| formula | symmetry | case | method | remark | result |
|---|---|---|---|---|---|
| Hf4CaSr3O12 | Pm, no. 6 | substitutional Ta impurity at the Hf site (TaHf) (site 1 of 2), 1 in every 8 substituted | HSE06 | - | calculated largest energy gap near the Fermi level 4.315 eV; calculated occupied-unoccupied gap 0.991 eV; M_tot per cell 1 μB; maximum spin magnetic moment on a single atom 0.438 μB |
| ZnLu2O4 | C2/m, no. 12 | neutral vacancy on the O sublattice (VO) (site 3 of 4), 28-atom host supercell | HSE06 | - | calculated largest energy gap near the Fermi level 3.162 eV; calculated occupied-unoccupied gap 3.162 eV |
| FeK3O2 | P4_12_12, no. 92 | substitutional S impurity at the O site (SO), 1 in every 8 substituted | HSE06 | - | calculated largest energy gap near the Fermi level 2.388 eV; calculated occupied-unoccupied gap 2.388 eV; M_tot per cell 12 μB; maximum spin magnetic moment on a single atom 2.724 μB |
| Sr3GeO5 | P-43m, no. 215 | substitutional Al impurity at the Ge site (AlGe), 1 in every 4 substituted | HISS | - | calculated largest energy gap near the Fermi level 4.194 eV; calculated occupied-unoccupied gap 0.000 eV; M_tot per cell 1 μB; maximum spin magnetic moment on a single atom 0.253 μB |
| PtAgScO4 | Imma, no. 74 | neutral vacancy on the O sublattice (VO) (next to 1 Ag, 1 Pt and 2 Sc), 28-atom host supercell | Hartree-Fock+SOC | - | calculated largest energy gap near the Fermi level 9.258 eV; calculated occupied-unoccupied gap 9.258 eV |
| SrInGeH | P3m1 | neutral Sr vacancy, 36-atom cell | HISS | - | calculated largest energy gap near the Fermi level 0.870 eV; maximum spin magnetic moment on a single atom 0.231 μB |
| Ga5In3P8 | Cm, no. 8 | substitutional Si impurity at the Ga site (SiGa) (site 2 of 5), 1 in every 15 substituted | HSE06 | doubtful | calculated largest energy gap near the Fermi level 1.165 eV; M_tot per cell 0.500 μB; maximum spin magnetic moment on a single atom 0.031 μB |
| Ga3BP4 | Amm2, no. 38 | substitutional In impurity at the B site (InB), 1 in every 4 substituted | DD-r2SCANH | - | calculated largest energy gap near the Fermi level 1.912 eV; calculated occupied-unoccupied gap 1.912 eV |